According to r2SCAN+rVV10, a polar Pca2_1 ZrO2(001) slab between the (110) faces of two molybdenum electrodes shorted together (8 cation planes thick, bcc Mo strained to fit the film, abrupt single-domain model, polarization counted from cubic fluorite, with 1/2 O removed for each outermost cation at its top interface, polarized away from the top interface) (remark: not checked against measurements) has a ΔΦ_Bn (top interface, vs. stoichiometric interface) of -0.07 eV.

According to RPBE on r2SCAN+rVV10 geometries, the short-circuited Ir/o-Hf0.5Zr0.5O2/Ir heterostructure (polar Pca2_1 phase, all layers (111)-oriented) (6 cation planes thick, ordered alloy, fcc Ir strained to fit the film, abrupt single-domain model, polarization counted from cubic fluorite, with 1 O removed for each outermost cation at its top interface, polarized away from the top interface) (remark: not checked against measurements) has a ΔΦ_Bn (top interface, vs. stoichiometric interface) of -0.44 eV.

According to RPBE on r2SCAN+rVV10 geometries, a shorted capacitor of tetragonal (P4mm) PbTiO3 (001) between RuO2-ended SrRuO3(001) electrodes (17 cation planes thick, ending in PbO, cubic perovskite SrRuO3 strained to fit the film, abrupt single-domain model, with La in place of all the outermost cations at its top interface, polarized away from the top interface, reached by spontaneous reversal from the opposite polarity) (remark: not checked against measurements; sensitive to spin; carriers spilled into the film in r2SCAN+rVV10, so barriers and fields reflect a pinned band edge, not the interface; a band edge is near the Fermi level in r2SCAN+rVV10, so carriers may spill into the film in the reference capacitor) has a shift of the top interface's electron barrier from the stoichiometric interface's (with the stoichiometric capacitor polarized the opposite way) of 0.68 eV.

According to TASK on r2SCAN+rVV10 geometries, a ferroelectric Pca2_1 HfO2(001) film sandwiched between Ti-terminated TiN(111) electrodes under short-circuit conditions (8 cation planes thick, rock-salt TiN strained to fit the film, abrupt single-domain model, polarization counted from cubic fluorite, with 1/2 O added for each outermost cation at its top interface, polarized away from the top interface) (remark: not checked against measurements) has a ΔΦ_Bn (top interface, vs. stoichiometric interface) of -0.18 eV.